DFT results

DFT-r2SCAN predicts that V2NbO6 [P-31m] has a maximum atomic magnetic moment μ_max of 1.12 Bohr magnetons, a saturation magnetic polarisation J_s of 0.38 T, an abs(P(E_F)) of 100 % and an E(lowest non-FM order) − E(FM) of 14 meV per magnetic atom. DFT-r2SCAN gives CoFeMnB [F-43m] a maximum atomic magnetic moment μ_max of 2.59 Bohr magnetons, a saturation magnetic polarisation J_s of 0.00 T, an abs(P(E_F)) of 0.0 % and an E(lowest non-FM order) − E(FM) of -16 meV per magnetic atom. DFT-r2SCAN predicts that CuNa7F9 [P1] (remark: the magnetic order is undecided) has a maximum atomic magnetic moment μ_max of 0.76 Bohr magnetons, a saturation magnetic polarisation J_s of 0.05 T and an E(lowest non-FM order) − E(FM) of 0.0 meV per magnetic atom. DFT-r2SCAN predicts that AlMnCrV [F-43m] has a maximum atomic magnetic moment μ_max of 2.53 Bohr magnetons, a saturation magnetic polarisation J_s of 0.67 T and an abs(P(E_F)) of 64 %. DFT-r2SCAN predicts that Rh3RuFe4 [Cmmm] has a maximum atomic magnetic moment μ_max of 3.45 Bohr magnetons, a saturation magnetic polarisation J_s of 1.97 T, an abs(P(E_F)) of 53 % and an E(lowest non-FM order) − E(FM) of 39 meV per magnetic atom. DFT-r2SCAN gives FeLi4N2 [P-1] a maximum atomic magnetic moment μ_max of 2.24 Bohr magnetons and a saturation magnetic polarisation J_s of 0.00 T. DFT-r2SCAN predicts that FeCsGeO4 [Cc] has a maximum atomic magnetic moment μ_max of 3.52 Bohr magnetons, a saturation magnetic polarisation J_s of 0.00 T and an E(lowest non-FM order) − E(FM) of -305 meV per magnetic atom. DFT-PBE predicts that NiAg2O2 [C2/m] has a maximum atomic magnetic moment μ_max of 0.52 Bohr magnetons, a saturation magnetic polarisation J_s of 0.00 T, an abs(P(E_F)) of 0.0 % and an E(lowest non-FM order) − E(FM) of -4 meV per magnetic atom.